DFT results

crystal & system & theory & remark & hole mass (harmonic mean over directions) [m_e] \\
\hline
h-BN & uniaxially strained by +2% along [1$\bar{1}$00], zero transverse strain & r²SCAN+rVV10 & doubtful & 1.001 \\